Simulation summary

With transition-state theory on HSE06-D3(BJ)//r2SCAN+rVV10 (no better than guessing on published processes), we obtain for the initial uptake of bis(ethylcyclopentadienyl)ruthenium with no inhibitor on Si0.5Ge0.5(100)-(2×1), with one H on each dimer atom versus methylated amorphous SiO2 (a model of SiOCH), with 2.8 Si-CH3 and 1.4 OH per nm² (partial pressure of the precursor: 10 Pa) (remark: r2SCAN+rVV10 missed its lab check on sticking probabilities; first steps on ideal surfaces, not a film's selectivity; one patch of a glass that a learned potential made; the slab may have a lower form; this approach missed its lab check on selectivity; uptake on SiOCH may be too high) a log10(rate on H-terminated SiGe / rate on SiOCH) at 250 °C of 1.5 and a log10(rate on H-terminated SiGe / rate on SiOCH) at 350 °C of 0.7.